Within r2SCAN on HSE06 geometries, N_O in cubic In2O3 (charge +3, spin 1, about C1 symmetry, nucleus: In with 5 O at 2.06 to 2.37 Å and 1 N at 2.32 Å, 2.32 Å from the atom with the most spin) is found to have a quadrupole coupling eQVzz/h of ¹¹⁵In of 463 MHz and a net spin on the atom (in its Voronoi cell) of 0.013 electrons.